Computed values

formula & symmetry & theory & remark & log moment slope with log volume & hydrostatic bulk modulus [GPa] \\
\hline
V$_{2}$RuGa & Immm & r2SCAN & - & 12.4 & 168 \\
Fe$_{6}$AlB$_{2}$ & Immm & r2SCAN & - & 0.85 & 178 \\
Sr2CoPdAs4 & Amm2 & r2SCAN & - & 3.90 & 68.7 \\
Sc6CoSn2 & P-62m & r2SCAN & - & 0.79 & 76.1 \\
Mn2ZrTe4 & C2/m & r²SCAN+rVV10 & - & 0.21 & 46.1 \\
La$_{5}$Zn & P4/mmm & r2SCAN & - & 1.75 & 28.9 \\
Ca$_{2}$Mn$_{2}$C$_{3}$ & C2/m & r2SCAN & - & 3.41 & 99.4 \\
Hf$_{2}$FeSi & Cmcm & r2SCAN & - & 3.96 & 143 \\
CaSc5Al3 & P63/mcm & r2SCAN & - & 0.52 & 63.5 \\
Mn$_{2}$RhSe$_{4}$ & C2/m & r2SCAN & - & 0.46 & 74.7 \\
Ti$_{2}$CoZn & P4/mmm & r2SCAN & - & 1.25 & 135 \\
La$_{5}$Pb$_{3}$C & P6$_{3}$/mcm & r2SCAN & - & -0.46 & 54.1 \\
NiFeTe2 & P-4m2 & r²SCAN+rVV10 & - & 0.31 & 30.0 \\
Cu$_{2}$NiMn$_{3}$O$_{8}$ & R$\bar{3}$m & r²SCAN+U & - & 0.92 & 172 \\
MnNi$_{4}$Zn$_{5}$ & P4/mmm & r2SCAN & - & 1.36 & 140 \\
CaNiPt3B & Cmmm & r2SCAN & - & 3.24 & 160 \\
Sc$_{3}$Ti & Imm2 & r2SCAN & - & 1.05 & 62.3 \\
Fe$_{2}$Zn$_{5}$ & P4/mbm & r2SCAN & - & 0.92 & 103 \\
V$_{2}$Pt$_{3}$ & I4/mmm & r2SCAN & - & 4.92 & 225 \\
CdNi₄Dy & F-43m, #216 & r2SCAN & 4f moments left out & 5.44 & 146 \\
ScCrRh4Ga2 & P4/mmm & r2SCAN & - & 0.73 & 192 \\
Cr$_{2}$Pt$_{6}$B & Fm$\bar{3}$m & r2SCAN & - & 0.30 & 222 \\
VFePt$_{2}$ & P4/mmm & r2SCAN & - & 0.85 & 213 \\
Y$_{2}$MnInC & P4/mmm & r2SCAN & - & 0.56 & 87.4 \\